Computed values

## EuPSn (space group P4/nmm, no. 129)
DFT (r2SCAN) results
K_0: 51 GPa

## La2MgTm (space group P4/mmm, no. 123)
DFT-PBE results
K_0: 34 GPa